DFT results

| Crystal | Case | Functional | Remark | Result |
|---|---|---|---|---|
| clean alpha-Al₂O₃ (0001) | reaction AlCl3 → AlCl2* + Cl* (dissociative adsorption), 1.37 nm² supercell | RPBE//r2SCAN+rVV10 | not checked against measurements | E_ads before reaction (negative = bound) -4.11 eV |
| first transition state in the aqueous cleavage of the Si-O bond of Si(CH3)(OH)2-OSi(OH)3 (a cluster model of a low-k organosilicate) by F⁻ | 3 further explicit waters, etchant at 1 mol/L, associative path; at this point: Si-F forms | ωB97M-V/SMD//B3LYP-D4 | - | Si-O WBO (bond to leaving group) 0.68; IAO charge on the central Si atom 1.82 e; q_IAO(leaving O) -1.01 e; Wiberg bond order of the Si–F bond being formed 0.26 |
| β-ZrF4(100) | reaction Zr* + 4 F* + 3 HBr(g) → Zr vacancy + ZrFBr3(g) + 3 HF(g) at a top Zr atom (originally bonded to 6 F), 1.54 nm² cell | HSE06-D3(BJ)//r2SCAN+rVV10 | r2SCAN+rVV10 missed its lab check on which materials etch | overall reaction energy, normalised to the number of atoms removed 3.43 eV |
| surface reaction SiH_ads → H_ads + Si_ads on the mixed Ni–Si termination of NiSi(111) | - | harmonic transition-state theory on RPBE//rev-vdW-DF2 | - | log10 kf(200 °C) in s⁻¹ 7.1; log10 kf(300 °C) in s⁻¹ 8.2; log10 kf(400 °C) in s⁻¹ 8.9; log₁₀(k_−1/s⁻¹), reverse step, per site with θ = 1 for each reacting adsorbate, T = 300 °C 5.8 |
| AlN(10-10), with one NH2 on each top Al and one H on each top N, after adsorbing 8.6 HCl per nm² | 0.93 nm² cell | r2SCAN+rVV10 | - | mean net atomic charge (Bader) of added H with 1 N neighbors 0.47 e; mean length of the H-N bonds formed by added H with N coordination number 1 1.035 Å |
| reaction Al(acac)* → Al* + acac* on Al-terminated θ-CuAl2(001) precovered with 10.9 O per nm² | 1.46 nm² cell, acac: acetylacetonate | rev-vdW-DF2 | this method missed its lab check on clean surfaces' barriers; the surface itself rearranges; the layer rearranges into a lower form than its reference; the layer has a lower arrangement that the search missed; the saddle has no imaginary mode on a rigid slab; counts from the reactant's rearranged layer; the top may be too high, as its layer is in a higher form than the reactant's; may include a further rebuilding of the surface; the barrier may be too low, as DFT didn't follow the whole path | Ea from the adsorbed reactant 2.15 eV |
| fluorine-on-oxygen substitutional defect in amorphous indium-gallium-zinc oxide (In:Ga:Zn molar ratio of 1:3:6) | oxygen position formerly bound to one zinc atom at 2.15 Å and three indium atoms at 2.12, 2.29 and 2.41 Å | HSE06 (relaxed in HSE06) | a learned potential made the glass; not checked against measurements; one site in one model | O-vacancy filling reaction energy vs. ½F₂ (q_empty = 0, q_filled = +1, EF at CBM, favorable below zero) -4.27 eV; O-vacancy filling reaction energy vs. ½F₂ (q_empty = +2, q_filled = +1, EF at CBM, favorable below zero) -4.35 eV |
| dissociation step *CH₂C(O)CHNCHO → *OCHNCHCO + *CH₂ on the (111) facet of Cu | - | optB88-vdW//rev-vdW-DF2 | the same calculation in rev-vdW-DF2 missed its lab check; the top lies below the separated reactants or products | Ea from the adsorbed reactant 1.42 eV |
| CHF₃ adsorbed on the bare (111) facet of Rh | undissociated, 1.01 molecules/nm² | r2SCAN+rVV10 | - | sum of the net atomic Bader charges over the adsorbate -0.05 e; adsorbate-induced work-function shift, Δφ 0.05 eV |
| In-Ga-Zn oxide (amorphous, 5:1:3 metal atomic ratio) | Ga atom (bonded to 5 O; to 6 O without the defect; 3.67 Å from the defect) at an O vacancy holding two H (charge 0; as two H on metals; the missing O was bonded to 3 In and 1 Zn; nearest metals In at 1.9 Å, In at 2.5 Å, In at 2.5 Å, Zn at 2.6 Å and In at 3.6 Å) | r2SCAN meta-GGA | such values missed their lab check; a learned potential made the glass; the sign means little, as η is near 1 | gallium-71 quadrupolar coupling C_Q -17.1 MHz; quadrupolar asymmetry parameter ηQ 0.94 |
| non-crystalline InGaZnO₄ formed by cooling at 270 kelvin per picosecond | Ga atom (bonded to 4 O at 1.84 to 1.87 Å) (the lower in coupling of 2 such), sample 2, generated by quenching, no defect introduced | r2SCAN meta-GGA | such values missed their lab check; a learned potential made the glass | gallium-71 quadrupolar coupling C_Q -9.5 MHz; quadrupolar asymmetry parameter ηQ 0.40 |
| In_Te in free-standing monolayer 2H-MoTe₂ | - | HSE06 hybrid DFT | such sites, shapes and spins missed their lab check | M_tot (spin only, q = -1) 0.0 μB; dNN(In–Mo), q = -1 2.72 Å; net Bader charge of In in the -1 charge state 0.35 e |